First-principles data

Calculations on tetragonal ordered Co$_{2}$NiAl$_{0.5}$In$_{2.5}$ (I4/mmm, No. 139) with BEEF-vdW (remark: doubtful: the cell and its end members may not have kept one structure) yield an enthalpy of mixing ΔH$_{mix}$ from the P4/mmm end members Co$_{2}$NiAl$_{3}$ and Co$_{2}$NiIn$_{3}$ of 40.12 meV/atom.